{"formula": "V2Ru2Pt3Au", "sg": "Fmmm", "xc": "PBEsol", "volume per atom [Å³/atom]": 14.2}
{"formula": "SnGe3S2Se6", "sg": "Pm", "xc": "BEEF-vdW", "DOS within ~0.4 eV of EF [states/eV per atom]": 0.276}
{"formula": "Nb2Ti3Ir", "sg": "R-3m", "xc": "HSE06", "lowest zone-center optical phonon frequency (negative if imaginary) [cm^-1]": 91.78}
{"formula": "W3S8O", "sg": "Cmmm", "case": "at 4 GPa", "xc": "PBEsol", "DOS within ~0.4 eV of EF [states/eV per atom]": 0.512}
{"formula": "Ba3La", "sg": "P4/mmm", "xc": "TPSS", "remark": "doubtful", "DOS within ~0.2 eV of EF [states/eV per atom]": 1.305}
{"formula": "TaMoCo2", "sg": "Cmmm", "xc": "vdW-DF2", "enthalpy of formation [eV atom⁻¹]": -0.05}
{"formula": "Sn2PtS3Se3", "sg": "Cm", "case": "at 2 GPa", "xc": "vdW-DF2", "volume per atom [Å³/atom]": 24.4}
{"formula": "Ca2MgBiAs", "sg": "Cmc21", "xc": "LDA", "effective mass of electrons [m_e]": 0.31}
{"formula": "Au4SiP", "sg": "R-3m", "xc": "PBEsol", "DOS within ~0.2 eV of EF [states/eV per atom]": 0.389, "arithmetic mean of the Voigt and Reuss shear moduli [GPa]": 23.19, "E_VRH [GPa]": 65.70, "elastic tensor component C11 [GPa]": 163.4, "elastic tensor component C12 [GPa]": 118.0, "elastic tensor component C13 [GPa]": 115.0}
{"formula": "NbGaBr6", "sg": "R-3", "xc": "DD-RSH-CAM", "computed Eg (direct) [eV]": 1.500}
{"formula": "CsRbBr4", "sg": "C2/m", "xc": "PBEsol", "static dielectric constant κ": 10.1}
{"formula": "Cu2ZnSiS2Te2", "sg": "Fmm2", "xc": "HSE06", "volume per atom [Å³/atom]": 22.4}
{"formula": "AgAuSn8", "sg": "C222", "case": "+1% biaxial strain in the (100) plane", "xc": "r2SCAN+SOC", "remark": "doubtful", "E(ε) − E(0) [meV per atom]": 1.414}
{"formula": "SrRuRhAs2", "sg": "I-4m2", "xc": "optB88-vdW", "volume per atom [Å³/atom]": 20.2}
{"formula": "L12 TiPd3", "sg": "Pm-3m", "xc": "PBEsol", "DOS within ~0.4 eV of EF [states/eV per atom]": 0.872, "maximum zone-centre phonon frequency ω_max of the modelled cell [cm^-1]": 256.1}
{"formula": "Ti2N2O", "sg": "I4/mmm", "xc": "LDA", "bulk elastic modulus [GPa]": 190}
{"formula": "B2PAs", "sg": "P-4m2", "xc": "PBEsol", "volume per atom [Å³/atom]": 12.5}
{"formula": "Cd2Zn3Te5", "sg": "R3m", "xc": "r2SCANh", "computed band-gap energy [eV]": 1.83, "measured": "Cd0.4Zn0.6Te (alloy, zincblende, F-43m): optical gap = 1.7 eV (film, direct, thermally evaporated, annealed at 400 C in Ar, UV-VIS-NIR spectroscopy)"}
{"formula": "CsLaTe2O8", "sg": "P-3m1", "xc": "BEEF-vdW", "bulk elastic modulus [GPa]": 17}
{"formula": "Cu2ZnGeS3Te", "sg": "Cm", "case": "+3% shear strain between [001] and [010]", "xc": "HISS+SOC", "computed Eg (direct) [eV]": 1.728, "E(ε) − E(0) [meV per atom]": 2.279, "tangential stress [GPa]": 1.181}
{"formula": "K2Na2TiTe4", "sg": "C222", "xc": "HSE06", "remark": "without LO-TO splitting", "highest optical phonon frequency at Γ [cm^-1]": 292}
{"formula": "CuMgBi", "sg": "C2/m", "xc": "PBEsol", "volumetric mass density [g/cm3]": 7.137, "mean NN distance [Å]": 2.608, "a [Å]": 9.889, "lattice parameter b [Å]": 4.263, "unit-cell edge length c [Å]": 7.511, "conventional unit-cell parameter β [deg]": 119.3}
{"formula": "Li5AuO4", "sg": "C2/m", "xc": "MACE-MPA-0+D3(BJ) (machine-learned potential)", "volume per atom [Å³/atom]": 10.3}
{"formula": "Ti2In", "sg": "Cmcm", "xc": "PET-OMat-S (machine-learned potential)", "remark": "without LO-TO splitting", "highest optical phonon frequency at Γ [cm^-1]": 254}
{"formula": "chalcostibite CuSbS2", "case": "-0.8% uniaxial strain along [010]", "xc": "PBEsol", "lowest zone-center optical phonon frequency (negative if imaginary) [cm^-1]": 31.22}
{"formula": "Fr2KScI6", "sg": "Fm-3m", "xc": "HSE06", "computed Eg (direct) [eV]": 3.548}
{"formula": "CaNi3ZnAl", "sg": "P2/m", "xc": "PBEsol", "θD from elastic constants [K]": 430.9}
{"formula": "Ca3SnPb2Se6", "sg": "C2/m", "xc": "r2SCAN+SOC", "enthalpy of formation [eV atom⁻¹]": -1.41}
{"formula": "MoSbF6", "sg": "R-3", "xc": "PBEsol+U", "maximum spin magnetic moment on a single atom [Bohr magnetons]": 2.366}
{"formula": "KLiGeCl6", "sg": "F-43m", "xc": "HSE06", "computed Eg (direct) [eV]": 3.313}
{"formula": "K2CdZnF6", "sg": "Fm-3m", "xc": "HLE17", "computed Eg (direct) [eV]": 5.599}
{"formula": "Ta4Au", "sg": "Fmmm", "case": "-3% biaxial strain in the (010) plane, other dimensions held", "xc": "r2SCAN", "lowest zone-center optical phonon frequency (negative if imaginary) [cm^-1]": 25.08}